* CoCu3Al4 (space group P4/mmm): PBEsol enthalpy of formation -0.30 eV atom⁻¹
* La2Rh4FeAs3 (space group P-4m2): r²SCAN K_0 145 GPa
* Co6Al5Ga3 (space group Pm), Pm order with 50% unlike pairs: PET-OMat-S (machine-learned potential) enthalpy of formation -0.41 eV atom⁻¹
* MnZn7 (space group R-3m): vdW-DF2 D(E) averaged from about 0.4 eV below to about 0.4 eV above E_F 0.335 states/eV per atom, largest atomic spin magnetic moment 2.184 μB
* C18H10Te2 (space group P21/c): HSE06+D3(BJ) computed min. direct gap 2.765 eV, hole effective mass (harmonic mean over directions) 2.223 mₑ, G_VRH 4.60 GPa, polycrystalline Young's modulus (Hill) 12.17 GPa, Poisson's ratio (Voigt–Reuss–Hill average) 0.323
* Hf3SeTe5 (space group P3m1): rev-vdW-DF2 density 7.959 g/cm^3, mean nearest-neighbour distance 2.837 Å, a 3.894 Å, lattice parameter c 19.89 Å, mean distance between the hafnium site and the 6 closest atoms 2.849 Å
* NbMoW2Ru4Co8 (space group I4mm): SevenNet-l3i5 (machine-learned potential) lowest optical phonon frequency at Γ (imaginary shown as negative) -59.39 cm-1
* NaNbS2 (space group P-6m2), -1% biaxial strain in the (0001) plane: HSE06 out-of-plane strain ε_⊥ for the (0001) orientation 0.450 %
* Hf2TiN (space group Cmmm): PBEsol+DMFT largest long-lived d-shell local moment in the paramagnetic state 0.182 μB, maximum instantaneous local moment of a d shell 1.588 μB, quasiparticle mass enhancement 1.146
* NaCaIrH6 (space group P4/nmm), +0.8% biaxial strain in the (001) plane: MS-B86bl E(ε) − E(0) 0.275 meV/atom, mean in-plane normal stress in the tension-positive convention 0.624 GPa
* Ti3Au2In (space group P4/mmm), at 4 GPa: r2SCAN-L D(E) averaged from about 0.2 eV below to about 0.2 eV above E_F 0.772 states/eV per atom, electron spin polarization in an energy window around E_F 10.89 %
* PbCl2-type cadmium(II) fluoride, +3% biaxial strain in the (010) plane, other dimensions held: PBEsol (remark: doubtful) hole effective mass (harmonic mean over directions) 6.051 mₑ
* MgSn2ZnTe4 (space group P2/m): HSE06 cell volume per atom 28.4 Å3/atom
* C15 NbCo2 (space group Fd-3m), +3% uniaxial strain along [001]: LDA computed electronic band gap 0.00 eV [experimental value: unstrained NbCo2 (MgCu2 type, Fd-3m): band gap = 0 eV (a metal, no gap)]
* Be2SeS (space group P-4m2): PBEsol hole effective mass (harmonic mean over directions) 0.406 mₑ
* La2C2As4ClF (space group Pm): HSE06 computed min. direct gap 1.459 eV